Calculated properties

Within HSE06+SOC, electrons in monoclinic In$_{2}$Ba$_{7}$Se$_{6}$F$_{8}$ (C2/m, monoclinic) is found to have a Seebeck coefficient S at T = 900 K and doping concentration 1e+18 cm⁻³ of -559 μV/K, a Seebeck coefficient S at T = 900 K and doping concentration 1e+19 cm⁻³ of -362 μV/K and a Seebeck coefficient S at T = 900 K and doping concentration 1e+20 cm⁻³ of -170 μV/K.
Within r2SCAN, SrCaGa4O8 (Imm2) is found to have a per-axis rms displacement of Sr atoms from equilibrium at 0 K of 0.048 Å, a per-axis rms displacement of Ca atoms from equilibrium at 0 K of 0.049 Å, a per-axis rms displacement of Ga atoms from equilibrium at 0 K of 0.038 Å and a per-axis rms displacement of O atoms from equilibrium at 0 K of 0.061 Å.
Electrons in CuGaCl4 (P-42c) was studied in r²SCAN+SOC, where its Seebeck coefficient S at T = 900 K and doping concentration 1e+18 cm⁻³ equals -554 μV/K, its Seebeck coefficient S at T = 900 K and doping concentration 1e+19 cm⁻³ equals -357 μV/K, its Seebeck coefficient S at T = 900 K and doping concentration 1e+20 cm⁻³ equals -173 μV/K and its Seebeck coefficient S at T = 900 K and doping concentration 1e+21 cm⁻³ equals -48 μV/K.
Within r2SCAN, monoclinic NbRhCa$_{2}$O$_{6}$ (P2$_{1}$/c, monoclinic) is found to have a r.m.s. amplitude of vibration of niobium parallel to the a axis at 298 K of 0.056 Å, an rms vibrational amplitude of Nb in the b direction at 298 K of 0.055 Å, an rms thermal displacement of Nb atoms parallel to c at 298 K of 0.056 Å, a r.m.s. amplitude of vibration of oxygen parallel to the a axis at 298 K of 0.077 Å, an rms vibrational amplitude of O in the b direction at 298 K of 0.078 Å and an rms thermal displacement of O atoms parallel to c at 298 K of 0.079 Å.